{"formula": "C₇H₆Cl₂N₂O", "sg": "P2₁/c", "xc": "r2SCAN+rVV10", "Vzz at the O nucleus [×10²¹ V/m²]": -14.1, "O-site field-gradient asymmetry parameter": 0.41, "absolute value of the nuclear quadrupole coupling constant of oxygen [MHz]": 8.73, "highest ν_NQR(O) [MHz]": 2.54}